## amorphous SrTiO3, reaction Sr-O + H2 → Sr-H + H-O of one molecule with one Sr-O bond, at one 2.36 Å bond picked as typical, with the attacked Sr bonded to 8 O, and the leaving O to 1 Ti and 3 Sr at angles of 102°, 110° and 118° to the bond, with the molecule beside it, before it reacts
r2SCAN+rVV10 results
remark: a learned potential made the glass
partial charge of the attacked strontium from Bader analysis: 1.62 e
net atomic charge of the leaving O from Bader analysis: -1.28 e
QTAIM charge of the molecule's attacking H atom: 0.00 e
Bader effective charge of the H atom that undergoes transfer: -0.03 e